LAK on r²SCAN geometries run on amorphous InGaZnO4 cooled from the melt at 270 K/ps, Ga atom (bonded to 4 O; 3.80 Å from the defect) at an O vacancy holding two H (charge +2; as one H on metal and a hydroxyl; the missing O was bonded to 2 In, 1 Ga and 1 Zn; nearest metals Ga at 1.7 Å, Zn at 2.2 Å, In at 2.3 Å, In at 2.3 Å and In at 3.7 Å) (remark: such values missed their lab check; a learned potential made the glass) finished: ⁷¹Ga C_Q = -12.7 MHz